Computed values

When CsYCrCl6 (space group C2) is calculated with r²SCAN+U+rVV10, the principal component of the electric field gradient at the chromium site is -6.77 ×10²¹ V/m², the EFG asymmetry (Cr) is 0.00, the abs(CQ) for Cr is 24.6 MHz and the maximum chromium nuclear quadrupole resonance (NQR) frequency is 12.3 MHz.
When PbLiKS2 (space group C2/m) is calculated with r²SCAN+rVV10, the principal component of the electric field gradient at the potassium site is -1.63 ×10²¹ V/m², the EFG asymmetry (K) is 0.45, the abs(CQ) for K is 2.38 MHz, the maximum potassium nuclear quadrupole resonance (NQR) frequency is 1.23 MHz, the principal component of the electric field gradient at the lithium site is -0.055 ×10²¹ V/m² and the EFG asymmetry (Li) is 0.43.
When RuSmAsO (space group P4/nmm) is calculated with DFT (r2SCAN), the principal component of the electric field gradient at the ruthenium site is 4.51 ×10²¹ V/m², the EFG asymmetry (Ru) is 0.00, the abs(CQ) for Ru is 50.1 MHz, the maximum ruthenium nuclear quadrupole resonance (NQR) frequency is 15.0 MHz, the principal component of the electric field gradient at the arsenic site is -6.07 ×10²¹ V/m² and the EFG asymmetry (As) is 0.00.
When SnY2N (space group P63/mmc) is calculated with DFT (r2SCAN), the principal component of the electric field gradient at the yttrium site is 1.11 ×10²¹ V/m², the EFG asymmetry (Y) is 0.00, the principal component of the electric field gradient at the tin site is -35.5 ×10²¹ V/m², the EFG asymmetry (Sn) is 0.00, the principal component of the electric field gradient at the nitrogen site is 0.20 ×10²¹ V/m² and the EFG asymmetry (N) is 0.00.
When BaPd4Sn12 (space group Im-3) is calculated with DFT (r2SCAN), the principal component of the electric field gradient at the barium site is 0.00 ×10²¹ V/m², the principal component of the electric field gradient at the palladium site is 0.62 ×10²¹ V/m², the EFG asymmetry (Pd) is 0.00, the abs(CQ) for Pd is 9.95 MHz, the maximum palladium nuclear quadrupole resonance (NQR) frequency is 2.99 MHz and the principal component of the electric field gradient at the tin site is 10.8 ×10²¹ V/m².
We ran DFT (r2SCAN) on RhCo2YB2 (space group Cmmm) and found that its principal component of the electric field gradient at the yttrium site is 13.0 ×10²¹ V/m², its EFG asymmetry (Y) is 0.06, its principal component of the electric field gradient at the cobalt site is -4.28 ×10²¹ V/m², its EFG asymmetry (Co) is 0.86, its abs(CQ) for Co is 43.4 MHz and its maximum cobalt nuclear quadrupole resonance (NQR) frequency is 8.58 MHz.
We ran r²SCAN+rVV10 on LiTlTiTe3 (space group P21/m) and found that its principal component of the electric field gradient at the titanium site is -1.14 ×10²¹ V/m², its EFG asymmetry (Ti) is 0.40, its abs(CQ) for Ti is 6.78 MHz and its maximum titanium nuclear quadrupole resonance (NQR) frequency is 1.43 MHz.
We ran r²SCAN+rVV10 on Bi3AsSe3 (space group P21/m) and found that its principal component of the electric field gradient at the arsenic site is -3.84 ×10²¹ V/m², its EFG asymmetry (As) is 0.19, its abs(CQ) for As is 28.9 MHz and its maximum arsenic nuclear quadrupole resonance (NQR) frequency is 14.5 MHz.
When Al9Co2 (space group P21/c) is calculated with DFT (r2SCAN), the principal component of the electric field gradient at the cobalt site is 1.33 ×10²¹ V/m², the EFG asymmetry (Co) is 0.87, the abs(CQ) for Co is 13.5 MHz and the maximum cobalt nuclear quadrupole resonance (NQR) frequency is 2.65 MHz.
When Sn2GaCa (space group P4/mmm) is calculated with DFT (r2SCAN), the principal component of the electric field gradient at the calcium site is 0.16 ×10²¹ V/m², the EFG asymmetry (Ca) is 0.00, the abs(CQ) for Ca is 0.154 MHz, the maximum calcium nuclear quadrupole resonance (NQR) frequency is 0.033 MHz, the principal component of the electric field gradient at the gallium site is 3.96 ×10²¹ V/m² and the EFG asymmetry (Ga) is 0.00.
When Ir2YGe2 (space group I4/mmm) is calculated with DFT (r2SCAN), the principal component of the electric field gradient at the yttrium site is -4.07 ×10²¹ V/m², the EFG asymmetry (Y) is 0.00, the principal component of the electric field gradient at the germanium site is 2.75 ×10²¹ V/m², the EFG asymmetry (Ge) is 0.00, the abs(CQ) for Ge is 13.0 MHz and the maximum germanium nuclear quadrupole resonance (NQR) frequency is 2.17 MHz.
We ran r²SCAN+rVV10 on Ba3Ag2Te4 (space group C2/m) and found that its principal component of the electric field gradient at the silver site is -1.50 ×10²¹ V/m² and its EFG asymmetry (Ag) is 0.36.
We ran DFT (r2SCAN) on In3Ir2Sc3 (space group P-62m) and found that its principal component of the electric field gradient at the scandium site is 5.27 ×10²¹ V/m², its EFG asymmetry (Sc) is 0.31, its abs(CQ) for Sc is 28.0 MHz, its maximum scandium nuclear quadrupole resonance (NQR) frequency is 5.95 MHz, its principal component of the electric field gradient at the indium site is -9.92 ×10²¹ V/m² and its EFG asymmetry (In) is 0.80.
We ran DFT (r2SCAN) on chalcopyrite zinc tin nitride (space group I-42d) and found that its principal component of the electric field gradient at the zinc site is 0.163 ×10²¹ V/m², its EFG asymmetry (Zn) is 0.00, its abs(CQ) for Zn is 0.480 MHz, its maximum zinc nuclear quadrupole resonance (NQR) frequency is 0.144 MHz, its principal component of the electric field gradient at the tin site is -1.87 ×10²¹ V/m² and its EFG asymmetry (Sn) is 0.00.
We ran DFT (r2SCAN) on MgPb2Cs3F9 (space group P-3m1) and found that its principal component of the electric field gradient at the lead site is -1.64 ×10²¹ V/m², its EFG asymmetry (Pb) is 0.00, its principal component of the electric field gradient at the magnesium site is -0.006 ×10²¹ V/m², its EFG asymmetry (Mg) is 0.00, its abs(CQ) for Mg is 0.028 MHz and its maximum magnesium nuclear quadrupole resonance (NQR) frequency is 0.008 MHz.
When EuNaAsS4 (space group Ama2) is calculated with DFT (r2SCAN), the principal component of the electric field gradient at the sodium site is -0.96 ×10²¹ V/m², the EFG asymmetry (Na) is 0.09, the abs(CQ) for Na is 2.42 MHz, the maximum sodium nuclear quadrupole resonance (NQR) frequency is 1.21 MHz, the principal component of the electric field gradient at the europium site is -11.6 ×10²¹ V/m² and the EFG asymmetry (Eu) is 0.16.
We ran DFT (r2SCAN) on Ga2Pd2ScCa (space group P-3m1) and found that its principal component of the electric field gradient at the calcium site is -1.99 ×10²¹ V/m², its EFG asymmetry (Ca) is 0.00, its abs(CQ) for Ca is 1.97 MHz, its maximum calcium nuclear quadrupole resonance (NQR) frequency is 0.422 MHz, its principal component of the electric field gradient at the scandium site is 0.36 ×10²¹ V/m² and its EFG asymmetry (Sc) is 0.00.
When VPu3Na3S8 (space group R-3m) is calculated with DFT (r2SCAN), the principal component of the electric field gradient at the sodium site is -0.28 ×10²¹ V/m², the EFG asymmetry (Na) is 0.70, the abs(CQ) for Na is 0.692 MHz, the maximum sodium nuclear quadrupole resonance (NQR) frequency is 0.373 MHz, the principal component of the electric field gradient at the vanadium site is 5.90 ×10²¹ V/m² and the EFG asymmetry (V) is 0.00.
When Zn4PtSc (space group Pmma) is calculated with DFT (r2SCAN), the principal component of the electric field gradient at the scandium site is 3.31 ×10²¹ V/m², the EFG asymmetry (Sc) is 0.67, the abs(CQ) for Sc is 17.6 MHz and the maximum scandium nuclear quadrupole resonance (NQR) frequency is 3.59 MHz.
We ran DFT (r2SCAN) on Au2Sr2Ge (space group C2/m) and found that its principal component of the electric field gradient at the germanium site is -5.84 ×10²¹ V/m², its EFG asymmetry (Ge) is 0.52, its abs(CQ) for Ge is 27.7 MHz and its maximum germanium nuclear quadrupole resonance (NQR) frequency is 4.51 MHz.
When InScAg2S4 (space group I-4) is calculated with DFT (r2SCAN), the principal component of the electric field gradient at the scandium site is -0.82 ×10²¹ V/m², the EFG asymmetry (Sc) is 0.00, the abs(CQ) for Sc is 4.35 MHz, the maximum scandium nuclear quadrupole resonance (NQR) frequency is 0.933 MHz, the principal component of the electric field gradient at the indium site is -1.09 ×10²¹ V/m² and the EFG asymmetry (In) is 0.00.
We ran DFT (r2SCAN) on K3GdGe3O10H2 (space group Pnma) and found that its principal component of the electric field gradient at the gadolinium site is -10.2 ×10²¹ V/m², its EFG asymmetry (Gd) is 0.56, its abs(CQ) for Gd is 315 MHz, its maximum gadolinium nuclear quadrupole resonance (NQR) frequency is 165 MHz, its principal component of the electric field gradient at the hydrogen site is 2.67 ×10²¹ V/m² and its EFG asymmetry (H) is 0.10.
We ran DFT (r2SCAN) on AlZn7La2 (space group P-4m2) and found that its principal component of the electric field gradient at the lanthanum site is 6.43 ×10²¹ V/m², its EFG asymmetry (La) is 0.11, its abs(CQ) for La is 32.0 MHz, its maximum lanthanum nuclear quadrupole resonance (NQR) frequency is 6.86 MHz, its principal component of the electric field gradient at the aluminum site is -1.81 ×10²¹ V/m² and its EFG asymmetry (Al) is 0.00.
When Zr6VRu5 (space group Immm) is calculated with DFT (r2SCAN), the principal component of the electric field gradient at the vanadium site is 0.37 ×10²¹ V/m², the EFG asymmetry (V) is 0.95, the abs(CQ) for V is 0.461 MHz and the maximum vanadium nuclear quadrupole resonance (NQR) frequency is 0.089 MHz.